According to r2SCAN meta-GGA, the (100) surface plane of TiV6W5 (Immm, #71) (slab: large) has an adsorption energy of H by r2SCAN of -1.12 eV, an adsorption energy of OH by r2SCAN of -2.333 eV and an adsorption energy of H less that of OH by r2SCAN of 1.21 eV. According to RPBE, the (101) surface plane of Pd2SiTm (Pnma, #62) has an adsorption energy of H by RPBE of -0.40 eV.